Computed values

vdW-DF-cx gives Y3In2Te6 (R-3m) a net magnetic moment μ of 0.00 μ_B/atom. Boltzmann equation in PET-MAD, on a structure that the potential relaxed and DFT didn't predicts that delafossite YCuO2 (R-3m) (temperature: 300) has an off-diagonal share of the lattice thermal conductivity at 300 K in an MLIP-based BTE calculation of 0.53 %, a proportion of heat-carrying phonon scattering due to 4-phonon interactions at 300 K (Peierls-Boltzmann equation, machine-learning force field) of 16.5 %, a Λ at κ_cum/κ_L = 0.5 (MLP-based phonon BTE, 300 K) of 140.6 nm, a κ_ph(300 K) along a from Boltzmann transport with a machine-learned force field of 19.42 W/mK, a κ_ph,b (300 K, MLIP + BTE) of 19.42 W/mK and a MLIP-based BTE lattice thermal conductivity along c at 300 K of 24.97 W/mK. AMSET without the carriers' screening of phonons (r2SCAN's bands fitted to HSE06's, with spin-orbit coupling) gives LuCuZnAs2 (P3m1) (temperature: 900, bands: hse06, carriers: holes, doping: 19) a p-type Seebeck coefficient S (10¹⁹ cm⁻³, 900 K, AMSET) of 237 uV/K, a (S²σ)_max for hole doping (AMSET, T = 900 K) of 38.3 μW/(cm K²), a p-type PF_max (AMSET, best axis, 900 K) of 38.9 μW/(cm K²), an AMSET p-type PF_best/PF_worst at 900 K and the optimal doping for the best axis of 1.0 and a p-type zT_max at 900 K for an assumed κ_lat of 1.04. GGA-PBEsol gives KSrIrWO6 (F-43m) an E_f of -2.02 eV/atom.